r2SCAN+rVV10//rev-vdW-DF2 run on Al(CH3)3 on O-precovered Ru(0001) (9.8 O/nm²), surface cell area 1.02 nm² (remark: the same calculation in rev-vdW-DF2 missed its lab check on clean surfaces; an adsorbed state may be short-lived) finished: surface binding energy of the adsorbate, Eb (negative if bound) = -1.92 eV, adsorption energy difference from the bare surface (positive if weaker) = 0.42 eV
rev-vdW-DF2 run on MoO2Cl2 on B-precovered Mo(321) (16.2 B/nm²), surface cell area 1.11 nm² (remark: this method missed its lab check on clean surfaces; it may split as it lands; the search may have missed a lower arrangement of the layer) finished: surface binding energy of the adsorbate, Eb (negative if bound) = -3.42 eV